{"compound": "ordered ZnS0.5Se0.5", "space_group": "R3m", "system": "+2.25% uniaxial strain along [1-100], other dimensions held", "method": "PET-OMAD-S+D3(BJ) (machine-learned potential)", "energy relative to the unstrained cell [meV/atom]": 3.961, "uniaxial stress, positive in tension [GPa]": 2.736}
{"compound": "Al3GaSc2N6", "space_group": "Cm", "system": "+0.5% uniaxial strain along [100]", "method": "MACE-MPA-0 (machine-learned potential)", "energy relative to the unstrained cell [meV/atom]": 0.149, "uniaxial stress, positive in tension [GPa]": 0.974}
{"compound": "VTiC2", "space_group": "R-3m", "system": "-3% biaxial strain in the (11-20) plane", "method": "PET-OMAD-S (machine-learned potential)", "energy relative to the unstrained cell [meV/atom]": 29.99, "mean in-plane stress, positive in tension [GPa]": -18.66}
{"compound": "Sn4InAu3", "space_group": "P-3m1", "system": "-2.25% biaxial strain in the (11-20) plane", "method": "PET-MAD-S 1.6 (machine-learned potential)", "energy relative to the unstrained cell [meV/atom]": 4.558, "mean in-plane stress, positive in tension [GPa]": -1.411}
{"compound": "Ga4P2AsSb", "space_group": "Pmm2", "system": "+1% biaxial strain in the (100) plane", "method": "GFN1-xTB (tight binding)", "energy relative to the unstrained cell [meV/atom]": 1.913, "mean in-plane stress, positive in tension [GPa]": 1.244}
{"compound": "ordered Sn0.25Si0.75", "space_group": "Fmm2", "system": "+0.75% biaxial strain in the (010) plane", "method": "GGA-PBEsol", "energy relative to the unstrained cell [meV/atom]": 1.028, "mean in-plane stress, positive in tension [GPa]": 0.940}
{"compound": "Mo2GaLiO8", "space_group": "P-1", "system": "-3.6% biaxial strain in the (010) plane", "method": "GGA-PBEsol", "energy relative to the unstrained cell [meV/atom]": 9.328, "mean in-plane stress, positive in tension [GPa]": -3.273}
{"compound": "SnPbSTe", "space_group": "C2/m", "system": "-0.5% uniaxial strain along [010]", "method": "GGA-PBE", "energy relative to the unstrained cell [meV/atom]": 0.124, "uniaxial stress, positive in tension [GPa]": -0.256}
{"compound": "ordered Ga0.75Al0.25Sb0.25P0.25As0.5", "space_group": "Pm", "system": "+1.5% biaxial strain in the (001) plane, other dimensions held", "method": "GFN1-xTB (tight binding)", "energy relative to the unstrained cell [meV/atom]": 4.731, "mean in-plane stress, positive in tension [GPa]": 2.017}
{"compound": "Sr2RuSnO6", "space_group": "C2/m", "system": "+1% uniaxial strain along [100]", "method": "SevenNet-l3i5 (machine-learned potential)", "energy relative to the unstrained cell [meV/atom]": 0.616, "uniaxial stress, positive in tension [GPa]": 1.502}
{"compound": "Zn2NaGe2", "space_group": "I4/mmm", "system": "+2% uniaxial strain along [001]", "method": "MACE-MPA-0 (machine-learned potential)", "energy relative to the unstrained cell [meV/atom]": 1.316, "uniaxial stress, positive in tension [GPa]": 1.056}
{"compound": "HgK2O2", "space_group": "I4/mmm", "system": "+1% uniaxial strain along [110]", "method": "PBE+SOC", "energy relative to the unstrained cell [meV/atom]": 0.382, "uniaxial stress, positive in tension [GPa]": 0.536}
{"compound": "ordered Mg0.5Cd0.25Zn0.25Se", "space_group": "P4/mmm", "system": "-0.75% biaxial strain in the (110) plane", "method": "r2SCAN meta-GGA", "energy relative to the unstrained cell [meV/atom]": 1.029, "mean in-plane stress, positive in tension [GPa]": -1.071}
{"compound": "CuPt-type In0.5Ga0.5P", "system": "+2% biaxial strain in the (0001) plane", "method": "GGA-PBE", "energy relative to the unstrained cell [meV/atom]": 7.849, "mean in-plane stress, positive in tension [GPa]": 2.651}
{"compound": "AlGaInAs3", "space_group": "P3m1", "system": "+0.75% uniaxial strain along [11-20]", "method": "SevenNet-0 (machine-learned potential)", "energy relative to the unstrained cell [meV/atom]": 0.284, "uniaxial stress, positive in tension [GPa]": 0.472}
{"compound": "TaNbO5", "space_group": "Pmm2", "system": "+3.38% shear strain between [100] and [001]", "method": "GGA-PBEsol", "energy relative to the unstrained cell [meV/atom]": 2.821, "shear stress [GPa]": 1.935}
{"compound": "BiSbTe3", "space_group": "Pmc2_1", "system": "+1.6% biaxial strain in the (001) plane", "method": "PET-OMAD-S+D3(BJ) (machine-learned potential)", "energy relative to the unstrained cell [meV/atom]": 3.112, "mean in-plane stress, positive in tension [GPa]": 1.038}
{"compound": "VGeSi", "space_group": "F222", "system": "+0.8% biaxial strain in the (010) plane", "method": "PET-OMat-S (machine-learned potential)", "energy relative to the unstrained cell [meV/atom]": 2.087, "mean in-plane stress, positive in tension [GPa]": 3.014}
{"compound": "ordered Sc0.625In0.25Ga0.125N", "space_group": "Cm", "system": "+1.5% uniaxial strain along [100], other dimensions held", "method": "PET-OMAD-S+D3(BJ) (machine-learned potential)", "energy relative to the unstrained cell [meV/atom]": 3.050, "uniaxial stress, positive in tension [GPa]": 5.852}
{"compound": "In6PAs5", "space_group": "P3m1", "system": "-2.4% biaxial strain in the (0001) plane", "method": "r2SCAN meta-GGA", "energy relative to the unstrained cell [meV/atom]": 13.24, "mean in-plane stress, positive in tension [GPa]": -3.266}
{"compound": "ordered Ga0.5Al0.25In0.25Sb", "space_group": "Pmm2", "system": "+4.5% uniaxial strain along [010]", "method": "PET-OMat-S (machine-learned potential)", "energy relative to the unstrained cell [meV/atom]": 11.70, "uniaxial stress, positive in tension [GPa]": 2.564}
{"compound": "WZ InAs", "system": "+2% uniaxial strain along [1-100]", "method": "GGA-PBE", "energy relative to the unstrained cell [meV/atom]": 2.328, "uniaxial stress, positive in tension [GPa]": 1.312}
{"compound": "Sn2Pb2Au", "space_group": "Ccc2", "system": "+1% biaxial strain in the (001) plane", "method": "MACE-MPA-0 (machine-learned potential)", "energy relative to the unstrained cell [meV/atom]": 0.865, "mean in-plane stress, positive in tension [GPa]": 0.487}
{"compound": "PdCo2", "space_group": "P-3m1", "system": "+1.5% uniaxial strain along [0001]", "method": "PET-OMat-S (machine-learned potential)", "energy relative to the unstrained cell [meV/atom]": 2.532, "uniaxial stress, positive in tension [GPa]": 4.235}